Calculated properties

| crystal | space group | system | functional | remark | result |
|---|---|---|---|---|---|
| Mo | Im-3m | Si-C pair (Si on Mo's site and interstitial C), 108-site supercell | PBEsol on rescaled r2SCAN geometries | not checked against measurements; the interaction reaches far, so further shells and periodic images may matter | binding energy (of the most stable configuration found, positive if they attract) 0.638 eV |
| elementary step SiH$_{3}$CH$_{3}$* + * → CH$_{3}$* + SiH$_{3}$* on Pt(111) | - | - | RPBE//rev-vdW-DF2 | it probably has a faster way to split; only an estimate, as no saddle converged; a reactant or product has no intact minimum | energy of the transition state relative to the gas-phase reactant 0.20 eV |
| AlN | - | Li–Mg defect pair (Li$_{\mathrm{Al}}$–Mg$_{\mathrm{Al}}$), charge 0, spin 3/2, about Cs symmetry, nucleus: Al with 4 N at 1.87 to 1.89 Å, 5.0 Å from the atom with the most spin, mean of 2 alike | HSE06 | - | quadrupole coupling eQVzz/h of ²⁷Al 3.66 MHz; field-gradient asymmetry η 0.51; net spin on the atom (in its Voronoi cell) -0.002 electrons; net s spin on the atom (in its PAW sphere) -0.003 electrons; net p spin on the atom (in its PAW sphere) -0.005 electrons; net d spin on the atom (in its PAW sphere) 0.004 electrons |
| amorphous Ga-Zn-O with Ga:Zn = 5:1 | - | Ga atom (neighbours O at 1.86, 1.90 and 1.91 Å; H at 1.54 Å; nearest metal Zn at 3.09 Å; 1.54 Å from the defect) at interstitial H (charge -1; as H on metal; nearest metals Ga at 1.5 Å, Ga at 2.7 Å, Ga at 2.8 Å, Ga at 3.2 Å and Zn at 3.4 Å) | HSE06 on r2SCAN geometries | such values missed their lab check; a learned potential made the glass; usually not the lowest form at this charge | quadrupole coupling C_Q of ⁷¹Ga -28.5 MHz; field-gradient asymmetry η 0.46 |
| N$_{3}$Ta$_{4}$ | I4/mmm, #139 | migration of the H interstitial, no tunneling, direction unspecified | r2SCAN + harmonic transition-state theory | not checked against measurements | ratio of deuterium's diffusivity to hydrogen's (100 °C) 1.68; ratio of deuterium's diffusivity to hydrogen's (400 °C) 1.03; ratio of deuterium's diffusivity to hydrogen's (800 °C) 0.84 |
| first transition state in the aqueous cleavage of the Si-N bond of Si(NHSiH3)F2-NHSiH3 (a cluster model of silicon nitride) by HO2⁻ (keeping its O-O bond) | - | 3 further explicit waters, etchant at 1 mol/L, associative path; at this point: Si-O forms | B3LYP-D4/C-PCM | - | Si-N distance (bond to the leaving group) 1.688 Å; magnitude of the imaginary frequency 58 cm-1; Si-O distance (forming bond) 2.832 Å; angle between the forming bond and the bond to the leaving group 74 degrees |
| interstitial H near the interface of HfO2/SiO2 on Si(110) | - | 0.1 Å into the Si from interface 1, the upper (110) face of Si against SiO2, bonded to 1 O at charge +1, bonded to 1 Si at charge -1 | r2SCAN | one site in one model; its rebonding leaves an atom further out short of a bond; its depth differs with its charge; the same calculation in HSE06 missed its lab check | effective correlation energy U (charge 0) -0.01 eV |
| Ge(111) with a full Cl monolayer, one per outermost Ge, plus 2.4 adsorbed O per nm² | - | 1.25 nm² cell | rev-vdW-DF2//r2SCAN+rVV10 | a rebuilt layer, which a real surface needn't reach; r2SCAN+rVV10 missed its lab check on level shifts | shift of the vacuum level from the unmodified surface (against the potential deep in the slab) -0.06 eV |